With r2SCAN+rVV10, we obtain for the etch step (*Si)2(*SiF)SiF + CF3(g) → (*Si)(*SiF)SiF(CF3) + *Si• (CF3• breaking the Si-Si back bond) on F-Si(100) surface (2×1, 1 F on each dimer atom) (simulation cell of 1.18 nm²) a Si-C distance at the transition state (a bond that the reaction forms) of 2.59 Å and a scissile Si–Si bond length in the transition-state geometry of 2.44 Å.